Simulation summary

compound & space group & functional & result \\
\hline
LaCrMoO6 & P-31c & r2SCAN+U shifted to the HSE06 gap & direct-transition absorption onset at α = 1 × 10⁴ cm⁻¹ 2.96 eV; calculated absorption onset relative to the band gap 0.28 eV; direct-transition absorption onset at α = 10 × 10⁴ cm⁻¹ 3.04 eV; 589 nm absorption coefficient due to k-conserving transitions 0.00 per μm; theoretical maximum power conversion efficiency of a 0.5 μm thick solar cell from direct absorption 4.7 % \\
Y$_3$RhIn$_3$Sn$_2$ & P$\bar{6}$2m, hexagonal & DFT (r2SCAN) & ⟨q$_{Bader}$⟩(Y) 1.59 e; ⟨q$_{Bader}$⟩(Rh) -1.40 e; ⟨q$_{Bader}$⟩(In) -0.13 e; ⟨q$_{Bader}$⟩(Sn) -1.50 e \\